- Mn3Fe3Ge2 (P-6m2): DFT (r2SCAN) V/N 13.0 Å³/atom
- rhombohedral Ca3 N8 Na1 Nb4 (R-3m): DFT (r2SCAN) V/N 12.0 Å³/atom
- tetragonal La1 Lu2 N11 Si6 (P4bm): DFT (r2SCAN) V/N 12.2 Å³/atom
- tetragonal Ga3 Ir1 (P42/mnm): DFT (r2SCAN) V/N 17.6 Å³/atom
- orthorhombic B4 Ca1 (Pnma): DFT (r2SCAN) V/N 9.8 Å³/atom
- hexagonal B1 Ru2 Zn1 (P-6m2): DFT (r2SCAN) V/N 11.9 Å³/atom
- rhombohedral As2 Cu1 Te2 (R-3m): rev-vdW-DF2 V/N 22.5 Å³/atom
- cubic Cd1 Rh2 Zr1 (Fm-3m): hybrid DFT (HSE06) V/N 16.5 Å³/atom
- orthorhombic Hf1 Sb1 Ta1 (Pnma): DFT (r2SCAN) V/N 20.4 Å³/atom
- tetragonal Te1 Zn1 Zr1 (P4/nmm): r²SCAN+rVV10 V/N 21.7 Å³/atom
- Pt3Ge2Sb (Cmcm): r²SCAN+rVV10 V/N 18.2 Å³/atom
- hexagonal B1 Dy1 Ni4 (P6/mmm): DFT (r2SCAN) V/N 12.1 Å³/atom